Calculated properties

We ran rev-vdW-DF2//r2SCAN+rVV10 on the reaction N (adatom) + Si (top layer) → N (top layer) + Si (adatom) (incorporation of an adatom) on clean Si(001)-(2×1) under −3.0% biaxial strain (2.22 nm² cell) (remark: not checked against measurements) and found that its incorporation energy (negative if favourable) is -0.88 eV. When the reaction Al (adatom) + In (top layer) → Al (top layer) + In (adatom) (incorporation of an adatom) on clean InAs(110) surface (1.57 nm² cell) is calculated with r2SCAN+rVV10 (remark: not checked against measurements), the incorporation energy (negative if favourable) is -0.96 eV.